DFT results

At the DFT-r2SCAN level, Al2O9Sr3Zr (space group P-3m1, no. 164) shows a partial DOS of Sr 4d states at EF per eV and Sr atom of 0.035, a partial DOS of Al 3p states at EF per eV and Al atom of 0.006, a partial DOS of Zr 4d states at EF per eV and Zr atom of 0.017 and a partial DOS of O 2p states at EF per eV and O atom of 0.48.
At the r2SCAN+rVV10 shifted to the HSE06 gap level, FrKAt2 (space group R-3m) shows a RI (long-wavelength limit) of 1.81, an optical permittivity ε_opt of 3.29, a real refractive index (589 nm) of 1.87, a long-wavelength birefringence of 0.012, a birefringence at 589 nm of 0.016 and a νd of 20.
According to DFT-r2SCAN, CaPdP (space group I41md) has a mean Bader effective charge QB of Ca of 1.45 e, a mean Bader effective charge QB of Pd of -0.59 e and a mean Bader effective charge QB of P of -0.85 e.
At the DFT-r2SCAN level, ordered K1.5Li0.5PbO3 (space group C2/m, no. 12) shows a convex hull distance ΔE_hull of 0.0 meV atom⁻¹, a cohesive energy Ec of 3.69 eV/atom, a density of 5.94 g cm⁻³ and a DFT+SOC formation energy of -1.415 eV/atom.
According to r2SCAN+U shifted to the HSE06 gap, BiCaMnO5 (space group P21/c, no. 14) has a theoretical optical absorption onset relative to Eg of 0.06 eV, a direct absorption onset at α = 10 μm⁻¹ of 3.13 eV, a linear absorption coefficient (direct transitions, 589 nm) of 0.00 per μm and an ideal solar cell efficiency η (thickness L = 0.5 μm, direct absorption) of 7.7 %.
According to r2SCAN shifted to the HSE06 gap, Nb3O24Sc11 (space group P1, no. 1) has a RI (long-wavelength limit) of 2.12, an optical permittivity ε_opt of 4.51, a real refractive index (589 nm) of 2.17, a long-wavelength birefringence of 0.044, a birefringence at 589 nm of 0.049 and a νd of 32.
According to r2SCAN+U+rVV10, Br6Cs2InTi (space group C2/m, no. 12) has a volume of 37.7 Å³ per atom.
According to DFT-r2SCAN, ordered YCu2Sn0.5Ge1.5 (space group P-4m2, no. 115) has a volume-specific absorption cross-section σ_abs/V of a small sphere in H₂O (400–700 nm) of 14 μm²/μm³ and a volume-specific absorption cross-section σ_abs/V of a small sphere in H₂O (700–1350 nm) of 6.0 μm²/μm³.
According to DFT-r2SCAN, BiIrS (space group P213) has a volume of 19.7 Å³ per atom.
According to DFT-r2SCAN, Ni2Sc5Te (space group I4/mcm, no. 140) has an ε2^inter(3 eV) of 13 and an ε2^inter(5 eV) of 6.6.
At the DFT-HSE06 level, C16H10F2O3 (space group P-1, no. 2) shows a theoretical band gap of 3.10 eV.
At the DFT-r2SCAN level, Al2Zn3 (space group R-3m, no. 166) shows an ε2^inter(0.5 eV) of 104, an ε2^inter(0.75 eV) of 120, an ε2^inter(1 eV) of 74, an ε2^inter(1.25 eV) of 44, an ε2^inter(1.5 eV) of 28 and an ε2^inter(2 eV) of 24.